DFT results

surface of amorphous HfO2, initially bare, where 0.8 O per nm² are each replaced by 2 Cl, recoil ejection of Hf from the surface, Hf pushed directly away from the surface along its normal, 5 Hf-O and 1 Hf-Cl bonds holding it, 1.50 Å beneath the uppermost atom, 1.19 nm² cell at 0 K by PBEsol on r²SCAN geometries (remark: not checked against measurements; a learned potential made the glass) -> unrelaxed binding energy of Hf (cost of removal as a neutral atom, all atoms fixed) 24.18 eV